First-principles data

## Sb$_4$Se$_4$TeS [C2/m]
r2SCAN0 results
computed energy band gap: 0.88 eV

## (100) LaInOSe$_2$ surface [P4/nmm], 8.2 Å film
r2SCAN+D4 results
computed energy band gap: 1.85 eV

## (010) Ba$_3$Au$_4$Cu$_2$ surface [C2/m], 9.2 Å film
optB88-vdW results
computed energy band gap: 0.00 eV

## (010) GaAlB$_2$P$_4$ surface [Cm], 8.7 Å film
hybrid DFT (HSE06) results
computed energy band gap: 1.40 eV